Computed values

PBE0-D3(BJ)//ωB97X-D3(BJ) gives gaseous Hf(SiH3)(NMe2)3 (name: tris(dimethylamido)(silyl)hafnium) (remark: not checked against measurements) a vertical IP of 7.68 eV and an adiabatic IE of 7.33 eV.
transition-state theory with Eckart tunneling on ωB97M-V//ωB97X-D3(BJ) predicts that the gas-phase reaction MoCp2 + cyclo[NHSiH2NHSiH2] → MoH(cyclo[NSiH2NHSiH2])Cp2 (second reactant: a molecular model of a silazane ring of two Si; surface modeled: silicon nitride) (remark: not checked against measurements; a structure keeps a stray imaginary mode; needs a change of spin, so may be far slower; another path, which needs no crossing of spins, may set the rate) has a log₁₀ reaction probability per collision (100 °C, singlet surface, high-pressure limit) of -12.4, a log₁₀ reaction probability per collision (200 °C, singlet surface, high-pressure limit) of -11.2, a log₁₀ reaction probability per collision (300 °C, singlet surface, high-pressure limit) of -10.3 and a log₁₀ reaction probability per collision (400 °C, singlet surface, high-pressure limit) of -9.7.
r²SCAN on r²SCAN+rVV10 geometries gives the reaction Nb-O + HBr → Nb-Br + H-O of one molecule with one Nb-O bond in a-Nb2O5 (attack at the Nb of one NbO5 unit, 2.01 Å bond taken as typical, leaving O shared by 2 Nb with a bridging angle of 141°) (remark: the same calculation in r2SCAN+rVV10 missed its lab check on reaction energies; a learned potential made the glass; other bonds change too; the search is unsure in glasses with a metal; the molecule splits at another bond first; the attacked bond doesn't fully break) a reaction energy relative to the gas-phase molecule and the pristine glass (negative = exothermic) of 0.27 eV.
RPBE//rev-vdW-DF2 predicts that the reaction MoO2(acac)2* + O* → MoO2(CH3C(O)CHC(CH2)O)(acac)* + OH* on Mo(321) precovered with 7.8 O per nm² (1.67 nm² cell, acac: acetylacetonate) (remark: the layer rearranges into a higher form than its reference, and a lower one may exist; no saddle, and the path may rise further) has an E_a along the proposed path (from separately adsorbed reactants) of 2.02 eV.
DFT (r2SCAN) gives a Sn_C center in WC (tungsten carbide) [P-6m2] a q_Bader(Sn) of -0.05 e, a magnetic moment on the Sn atom of 0 μ_B, an Ω_rel of 18.6 Å3, a minimum Sn-W distance of 2.42 Å and a minimum Sn-C distance of 2.86 Å.
DFT (r2SCAN) gives a Pt_Zr center in monoclinic zirconium dioxide [P21/c] (N↑ − N↓ equivalent to 0 μB at q = 0 and 1 μB at q = -1) (remark: one charge is never the lowest (negative U); from an extrapolated curve; such barriers missed their lab check, and real ones can be far lower) a classical electron capture barrier at charge 0 from the configuration coordinate diagram of 0.02 eV.
RPBE ΔSCF on r²SCAN+rVV10 geometries gives a C atom (in C5H14NSi; bonded to 2 H and N, and to 3 Ti of the surface) of reacted SiMe3(NMe2) (split into C5H14NSi (on Ti) and H (on Ti)) on bare Ti(0001) surface (surface coverage 0.84 nm⁻²) (remark: its lab check passed, but had no case like this; other products may be lower) a C 1s core-level binding energy (CLBE, Fermi-level reference, aligned to one measured peak) of 285.08 eV.
DFT (r2SCAN) gives an In atom (bonded to 5 O; to 6 O without the defect; 2.45 Å from the defect) at an O vacancy (charge +2; the missing O was bonded to 2 In and 2 Ga; nearest metals Ga at 2.0 Å, Ga at 2.1 Å, In at 2.4 Å, In at 2.5 Å and Ga at 3.2 Å) in In-Ga-O in the amorphous phase (In:Ga at. ratio 1:1) (remark: such values missed their lab check, which had only other elements; a learned potential made the glass) a ¹¹⁵In NMR quadrupolar coupling parameter C_Q of -254 MHz and a η (EFG) of 0.83.